DFT results

Q: What does r2SCAN give for Nb3Se3S in P6_3/m, No. 176?
A: The average QTAIM atomic volume of Nb is 14.0 Å³, the average QTAIM atomic volume of Se is 26.3 Å³ and the average QTAIM atomic volume of S is 19.5 Å³.

Q: What does r2SCAN give for Sr2RhIr3Ge4 in P-4m2, No. 115?
A: The average QTAIM atomic volume of Sr is 16.9 Å³, the average QTAIM atomic volume of Rh is 19.5 Å³, the average QTAIM atomic volume of Ir is 23.8 Å³ and the average QTAIM atomic volume of Ge is 15.8 Å³.